## rhombohedral ordered Cd0.5Zn0.5Se in R3m, #160
DFT (PBEsol) results
remark: without LO-TO splitting
highest optical phonon frequency at Γ: 211 1/cm

## tetragonal La2TiGaO6 in P4/mmm, #123
MACE-MPA-0 (machine-learned potential) results
remark: without LO-TO splitting
highest optical phonon frequency at Γ: 627 1/cm